Computed values

* HCN_ad → CH_ad + N_ad on PtSi (011) (Si-terminated, axes b < a < c): optB88-vdW//rev-vdW-DF2 (remark: not checked against measurements; the surface itself rearranges) reaction energy at infinite separation of the adsorbed species 1.44 eV
* H2* → 2 H* on Cp-precovered Mo(110) (1.7 Cp/nm²), in-plane cell area 1.75 nm²: r2SCAN+rVV10//rev-vdW-DF2 (remark: not checked against measurements) reaction energy at infinite separation of the adsorbed species -1.09 eV
* the reaction CHCC* → CH* + C2* on Si-terminated tetragonal MoSi2(112): r2SCAN+rVV10//rev-vdW-DF2 (remark: not checked against measurements; the surface itself rearranges) reaction energy at infinite separation of the adsorbed species 0.86 eV
* H-covered, 2×2-reconstructed InP(001) surface, reaction H(g) + H* → H2(g) (abstraction by a radical) at a surface P atom, one H per dimer, 1.39 nm² cell: r2SCAN+rVV10 (remark: not checked against measurements) E_rxn (separated products vs. separated reactants) -1.35 eV, energy change from separated reactants to products still adsorbed on the surface -1.42 eV, energy of desorption of the gaseous product 0.08 eV
* the reaction Me-amd* + NH3* → HMe-amd* + NH2* on Ru(10-15), HMe-amd: N,N'-dimethylacetamidine, Me-amd: N,N'-dimethylacetamidinate: rev-vdW-DF2 (remark: not checked against measurements) reaction energy at infinite separation of the adsorbed species -0.18 eV
* otherwise H-passivated Si(001)-2×1 surface, reaction SiH2* → Si* + H2(g) (elimination from an adsorbed fragment; the group's H leaves with one of its own H atoms) bridging neighbouring atoms of two dimers in one row (Si and Si), A = 2.36 nm² per surface cell: RPBE//r2SCAN+rVV10 (remark: not checked against measurements) reaction energy to the separated products 1.07 eV, reaction energy to the adsorbed products, before desorption 1.07 eV, energy of desorption of the gaseous product 0.00 eV
* step in which adsorbed Sc(C2H5)Cl2 and adsorbed H react to give adsorbed ScCl2 and adsorbed C2H6 on Al/Sc-terminated Al3Sc(111): r2SCAN+rVV10//rev-vdW-DF2 (remark: this method puts whole depositions too far uphill) reaction energy at infinite separation of the adsorbed species 0.02 eV
* the reaction CH3C* → CH3* + C* on Si/Ti-terminated C54-TiSi2(131) (axes a < b < c): r2SCAN+rVV10//rev-vdW-DF2 (remark: not checked against measurements; the surface itself rearranges) reaction energy at infinite separation of the adsorbed species 0.48 eV
* amorphous Al2O3 with 7.2 OH per 100 Å² of surface, reaction [C6H6N]* + MoOCl4 → Cl* + [C6H6N]MoOCl3 at a full inhibitor layer of aniline (bound by aniline + OH* → C6H6N* + H2O; 4.5 per nm²), A = 1.11 nm² per cell: rev-vdW-DF2//r2SCAN+rVV10 (remark: not checked against measurements; in the adsorbed product the ligand only bridges to the surface; one patch of a glass that a learned potential made; the slab has a lower form) reaction energy from the separated reactants to the adsorbed products 2.67 eV
* amorphous HfO2 with 6.7 OH per 100 Å² of surface, reaction O-H* + APTES → O-Si(OEt)2(C3H8N)* + EtOH (APTES = (3-aminopropyl)triethoxysilane), A = 1.19 nm² per cell: r2SCAN+rVV10 (remark: not checked against measurements; one patch of a glass that a learned potential made) reaction energy from the separated reactants to the adsorbed products -2.29 eV, reaction energy including product desorption, relative to the separated reactants -1.64 eV, energy required to desorb the gaseous product 0.66 eV
* amorphous SiO2 with 4.1 OH per 100 Å² of surface, reaction O-H* + SiMe2(NMe2)2 → O-SiMe2(NMe2)* + HNMe2 (SiMe2(NMe2)2 = bis(dimethylamino)dimethylsilane), A = 1.45 nm² per cell: ωB97M-V//r2SCAN+rVV10 (remark: not checked against measurements; one patch of a glass that a learned potential made; the slab has a lower form) reaction energy from the separated reactants to the adsorbed products -1.75 eV, reaction energy including product desorption, relative to the separated reactants -1.29 eV, energy required to desorb the gaseous product 0.45 eV
* Mo(NH)(CO)2* → MoN(CO)2* + H* on the Mo/N-terminated β-Mo2N(001) surface: rev-vdW-DF2 (remark: this method puts whole depositions too far uphill) reaction energy at infinite separation of the adsorbed species 0.01 eV